Compound; Symmetry; Functional; Transverse optical phonon frequency at the Γ point [cm^-1]; measured
ILi; No. 225; BEEF-vdW; 108; zone-centre TO phonon 144 cm⁻¹ (NaCl structure)